First-principles data

We ran HSE06-D3(BJ)//r²SCAN+rVV10 on the reaction PH3(g) + H* → PH2* + H2(g) (exchange with a surface group; the two bonds swap partners) at a surface Sn atom next to Ge on Ge(001)-(2×1)-H surface (lateral cell area of 2.56 nm²) (remark: not checked against measurements) and found that its adsorption energy before reaction, E(adsorbed) − E(separated) is -0.26 eV, its reaction energy from separated reactants to separated products is -0.49 eV, its reaction energy excluding product desorption (separated reactants to adsorbed products) is -0.56 eV and its ΔE_des of the gaseous product is 0.07 eV.
We ran r²SCAN+rVV10 on the etch step (*Si)3SiF + MeOH(g) → (*Si)3Si(OCH3) + HF(g) (MeOH replacing F) on (111)-oriented silicon in which every top surface atom carries one F atom (1.15 nm² slab model) (remark: not checked against measurements) and found that its E_ads = E(surface + reactant) − E(surface) − E(reactant) is -0.40 eV, its reaction energy from separated reactants to separated products is 0.10 eV, its final-state energy relative to the separated reactants (products still adsorbed) is -0.19 eV and its E_des of the gaseous product is 0.29 eV.
We ran RPBE//r²SCAN+rVV10 on the reaction O-H* + SiMe3(NHSiMe3) → O-SiMe3* + SiMe3(NH2) (first ligand exchange) on OH-covered a-SiO₂ with 4.1 OH nm⁻² (lateral cell area of 1.45 nm²) (remark: not checked against measurements; one patch of a glass that a learned potential made) and found that its adsorption energy before reaction, E(adsorbed) − E(separated) is 0.27 eV, its reaction energy from separated reactants to separated products is -0.63 eV, its energy of reaction from isolated reactants to isolated products, at the best site identified is -0.45 eV, its reaction energy excluding product desorption (separated reactants to adsorbed products) is 0.04 eV and its ΔE_des of the gaseous product is -0.67 eV.
We ran HSE06-D3(BJ)//r²SCAN+rVV10 on the etch step *InF2 + HF(g) → *InF2-F + H (on 1 O) (HF splitting its H-F bond) on fluorinated cubic bixbyite In₂O₃(111) (bridging F: 3.4 nm⁻²) (1.78 nm² slab model) (remark: not checked against measurements) and found that its E_ads = E(surface + reactant) − E(surface) − E(reactant) is -1.07 eV and its energy change on forming the product from the separated reactants is -1.02 eV.
We ran HSE06-D3(BJ)//r²SCAN+rVV10 on the etch step (*Ge)2(*GeH)Si(OH) + H2O(g) → (*Ge)2Si(OH)2 + *GeH2 (H2O breaking the Si-Ge dimer bond) on Si₀.₅Ge₀.₅(100)-(2×1):H (one H per dimer atom) (at the Si atom initially bonded to one O (1.66 Å) and three Ge (2.39, 2.39, 2.46 Å), 2.46 Å bond cleaved, 1.22 nm² surface cell) (remark: not checked against measurements; one random arrangement of the alloy) and found that its E_ads = E(surface + reactant) − E(surface) − E(reactant) is -0.45 eV, its energy change on forming the product from the separated reactants is -0.86 eV and its ΔE_r for the best of the sites examined (separated reactants to product) is -0.92 eV.
We ran r²SCAN+rVV10 on the etch step PF3(g) → F (on 1 Hf) + PF2 (on 1 O) (PF3 breaking its P-F bond) on uncovered amorphous HfO₂ surface (A = 1.19 nm² per surface cell) (remark: not checked against measurements; one patch of a glass that a learned potential made) and found that its E_ads of the reactant prior to reaction (more negative = stronger binding) is -0.87 eV and its energy of the product relative to the separated reactants is -2.16 eV.
We ran r²SCAN+rVV10 on the reaction Ge-H* + HfCl4 → Ge-HfCl3* + HCl (ligand exchange on a hydrogen-ended surface) on Ge(100)-2×1 with both atoms of every dimer capped by a single H (lateral cell area of 1.28 nm²) (remark: not checked against measurements) and found that its adsorption energy before reaction, E(adsorbed) − E(separated) is -0.56 eV, its reaction energy from separated reactants to separated products is 1.15 eV, its reaction energy excluding product desorption (separated reactants to adsorbed products) is 0.72 eV and its ΔE_des of the gaseous product is 0.43 eV.
We ran RPBE//r²SCAN+rVV10 on the etch step (*N)2SiF2 + HF(g) → (*N)SiF3 + *NH (HF breaking the Si-N back bond; once the site has reacted with 1 HF) on Si₃N₄ (amorphous, surface NH₂: 4.3 nm⁻², surface NH: 4.3 nm⁻²) (Si site with initial bond lengths Si-F 1.59, 1.61 Å and Si-N 1.73, 1.75 Å, breaking the 1.73 Å bond, 1.16 nm² cell) (remark: not checked against measurements; one patch of a glass that a learned potential made; one site of one small amorphous model; the surface is metastable, as it has a lower form) and found that its E_ads = E(surface + reactant) − E(surface) − E(reactant) is -0.07 eV.